First-principles data

| formula | system | method | remark | smallest-magnitude principal value of the ¹⁰³Rh hyperfine tensor [MHz] | principal component of the ¹⁰³Rh A tensor intermediate in absolute value [MHz] | principal component of the ¹⁰³Rh A tensor largest in absolute value [MHz] | A_iso core-polarization term for ¹⁰³Rh [MHz] |
|---|---|---|---|---|---|---|---|
| Si | Rh_{i}, charge +1, spin 1, about Td symmetry, nucleus: Rh with 10 Si at 2.45 to 2.75 Å, part of the defect and with the most spin | DFT-HSE06 | transition-metal guests' couplings missed their lab check; the orbital term is left out, and may be large | 30.8 | 30.8 | 30.8 | 8.67 |